{"formula": "CsMg2GaSe4", "sg": "I-42m", "xc": "TM", "hole effective mass (harmonic mean over directions) [mₑ]": 0.640}
{"formula": "CsLiMnTe2", "sg": "I-4m2", "xc": "PBEsol+U", "remark": "not the ground state", "hole effective mass (harmonic mean over directions) [mₑ]": 0.469, "largest single-site spin moment (m_max) [μB]": 4.533}
{"formula": "ordered Hg0.25Zn0.75Se0.25Te0.75", "sg": "Pmm2", "xc": "r2SCAN", "remark": "doubtful", "hole effective mass (harmonic mean over directions) [mₑ]": 0.461}
{"formula": "Cu6AsN", "sg": "Fm-3m", "xc": "AM05", "hole effective mass (harmonic mean over directions) [mₑ]": 0.332, "Γ-point frequency of the computational cell's topmost phonon branch [1/cm]": 626.0}
{"formula": "Cs2ThCl5I", "sg": "I4mm", "xc": "r2SCAN", "hole effective mass (harmonic mean over directions) [mₑ]": 1.271, "Γ-point frequency of the computational cell's topmost phonon branch [1/cm]": 291.8}
{"formula": "NaLi2VS2Se2", "sg": "Cmm2", "xc": "HSE06", "remark": "doubtful", "hole effective mass (harmonic mean over directions) [mₑ]": 2.647}
{"formula": "BSi2P", "sg": "I-42d", "xc": "TASK", "hole effective mass (harmonic mean over directions) [mₑ]": 0.269}
{"formula": "Sr2ZrSnO6", "sg": "Pm", "xc": "PBEsol", "remark": "doubtful", "hole effective mass (harmonic mean over directions) [mₑ]": 3.833}
{"formula": "RbK3O2", "sg": "P-4m2", "xc": "LDA", "hole effective mass (harmonic mean over directions) [mₑ]": 2.825}
{"formula": "Cs3RbCu2P2", "sg": "Pm", "xc": "r²SCAN+D3(BJ)", "hole effective mass (harmonic mean over directions) [mₑ]": 1.030}
{"formula": "NaBiSe2", "sg": "R3m", "xc": "r2SCAN", "hole effective mass (harmonic mean over directions) [mₑ]": 0.762}
{"formula": "PbMgSSe", "sg": "C2/m", "xc": "PBEsol", "hole effective mass (harmonic mean over directions) [mₑ]": 0.506}